r2SCAN+rVV10 gives C8H13NO6 [P21] a mean net atomic charge of C from Bader analysis of 0.40 e, a mean net atomic charge of H from Bader analysis of 0.15 e, a mean net atomic charge of O from Bader analysis of -0.93 e and a mean net atomic charge of N from Bader analysis of 0.45 e. DFT (r2SCAN) predicts that Ag2 Dy1 In1 [No. 225] has a mean net atomic charge of Dy from Bader analysis of 1.55 e, a mean net atomic charge of Ag from Bader analysis of -0.73 e and a mean net atomic charge of In from Bader analysis of -0.09 e. DFT (r2SCAN) predicts that Ga1 La2 Si2 [No. 71] has a mean net atomic charge of La from Bader analysis of 1.31 e, a mean net atomic charge of Ga from Bader analysis of -0.47 e and a mean net atomic charge of Si from Bader analysis of -1.07 e. DFT (r2SCAN) gives YCrAl11 [C2/m] a mean net atomic charge of Y from Bader analysis of 1.58 e, a mean net atomic charge of Cr from Bader analysis of -0.88 e and a mean net atomic charge of Al from Bader analysis of -0.06 e. DFT (r2SCAN) gives Ge1 Rh4 Zn5 [No. 12] a mean net atomic charge of Rh from Bader analysis of -0.56 e, a mean net atomic charge of Zn from Bader analysis of 0.39 e and a mean net atomic charge of Ge from Bader analysis of 0.32 e. DFT (r2SCAN) gives AgGe2BO6 [C2/c] a mean net atomic charge of Ag from Bader analysis of 0.71 e, a mean net atomic charge of Ge from Bader analysis of 2.56 e, a mean net atomic charge of B from Bader analysis of 2.44 e and a mean net atomic charge of O from Bader analysis of -1.38 e. DFT (r2SCAN) gives K3U2HfS6 [C2/m] a mean net atomic charge of K from Bader analysis of 0.79 e, a mean net atomic charge of U from Bader analysis of 1.87 e, a mean net atomic charge of Hf from Bader analysis of 2.10 e and a mean net atomic charge of S from Bader analysis of -1.37 e. DFT (r2SCAN) gives V2WRu [P4/mmm] a mean net atomic charge of V from Bader analysis of 0.94 e, a mean net atomic charge of W from Bader analysis of -0.62 e and a mean net atomic charge of Ru from Bader analysis of -1.26 e. DFT (r2SCAN) gives Cr3 Ir1 Zr2 [No. 63] a mean net atomic charge of Zr from Bader analysis of 1.35 e, a mean net atomic charge of Cr from Bader analysis of -0.12 e and a mean net atomic charge of Ir from Bader analysis of -2.34 e. DFT (r2SCAN) predicts that Au1 Co1 Mg2 N1 [No. 123] has a mean net atomic charge of Mg from Bader analysis of 1.67 e, a mean net atomic charge of Co from Bader analysis of 0.37 e, a mean net atomic charge of Au from Bader analysis of -1.82 e and a mean net atomic charge of N from Bader analysis of -1.89 e. DFT (r2SCAN) gives Al5 Cu1 [No. 123] a mean net atomic charge of Cu from Bader analysis of -1.29 e and a mean net atomic charge of Al from Bader analysis of 0.26 e. r2SCAN+rVV10 gives Ga1 Se2 Y1 [No. 166] a mean net atomic charge of Y from Bader analysis of 1.93 e, a mean net atomic charge of Ga from Bader analysis of 0.58 e and a mean net atomic charge of Se from Bader analysis of -1.25 e. DFT (r2SCAN) predicts that Ag1 F4 Y1 [No. 141] has a mean net atomic charge of Ag from Bader analysis of 0.81 e, a mean net atomic charge of Y from Bader analysis of 2.42 e and a mean net atomic charge of F from Bader analysis of -0.81 e. r2SCAN+U gives Ge1 Ni1 O4 Zn1 [No. 63] a mean net atomic charge of Zn from Bader analysis of 1.31 e, a mean net atomic charge of Ni from Bader analysis of 1.39 e, a mean net atomic charge of Ge from Bader analysis of 2.41 e and a mean net atomic charge of O from Bader analysis of -1.28 e. r2SCAN+rVV10 predicts that Br6 Li1 Tl5 [No. 12] has a mean net atomic charge of Li from Bader analysis of 0.92 e, a mean net atomic charge of Tl from Bader analysis of 0.66 e and a mean net atomic charge of Br from Bader analysis of -0.70 e. DFT (r2SCAN) predicts that Sr3Cu2FeO9 [P-3m1] has a mean net atomic charge of Sr from Bader analysis of 1.63 e, a mean net atomic charge of Cu from Bader analysis of 1.44 e, a mean net atomic charge of Fe from Bader analysis of 1.94 e and a mean net atomic charge of O from Bader analysis of -1.08 e. DFT (r2SCAN) predicts that Co4 Ga1 Nb1 [No. 216] has a mean net atomic charge of Nb from Bader analysis of 1.13 e, a mean net atomic charge of Co from Bader analysis of -0.30 e and a mean net atomic charge of Ga from Bader analysis of 0.09 e. DFT (r2SCAN) predicts that SrScPt2Ga [I-4m2] has a mean net atomic charge of Sr from Bader analysis of 1.40 e, a mean net atomic charge of Sc from Bader analysis of 1.58 e, a mean net atomic charge of Pt from Bader analysis of -1.58 e and a mean net atomic charge of Ga from Bader analysis of 0.18 e. DFT (r2SCAN) gives Cr2 S3 [No. 2] a mean net atomic charge of Cr from Bader analysis of 1.39 e and a mean net atomic charge of S from Bader analysis of -0.93 e. DFT (r2SCAN) predicts that zeta-Ti4N3 has a mean net atomic charge of Ti from Bader analysis of 1.38 e and a mean net atomic charge of N from Bader analysis of -1.84 e. DFT (r2SCAN) predicts that Rh1 Ta1 V1 [No. 99] has a mean net atomic charge of Ta from Bader analysis of 0.74 e, a mean net atomic charge of V from Bader analysis of 0.43 e and a mean net atomic charge of Rh from Bader analysis of -1.16 e. DFT (r2SCAN) predicts that Al4 B6 Ba3 F1 K3 Li2 O20 [No. 190] has a mean net atomic charge of K from Bader analysis of 0.88 e, a mean net atomic charge of Li from Bader analysis of 0.90 e, a mean net atomic charge of Ba from Bader analysis of 1.66 e, a mean net atomic charge of Al from Bader analysis of 2.58 e, a mean net atomic charge of B from Bader analysis of 2.41 e and a mean net atomic charge of O from Bader analysis of -1.66 e. DFT (r2SCAN) gives Ba1 Pd2 Pt1 [No. 166] a mean net atomic charge of Ba from Bader analysis of 1.24 e, a mean net atomic charge of Pd from Bader analysis of -0.33 e and a mean net atomic charge of Pt from Bader analysis of -0.59 e. r2SCAN+rVV10 gives NH4La(C2O4)(SO4)·H2O [No. 14] a mean net atomic charge of N from Bader analysis of -1.16 e, a mean net atomic charge of H from Bader analysis of 0.55 e, a mean net atomic charge of La from Bader analysis of 2.34 e, a mean net atomic charge of C from Bader analysis of 1.76 e, a mean net atomic charge of S from Bader analysis of 4.09 e and a mean net atomic charge of O from Bader analysis of -1.34 e.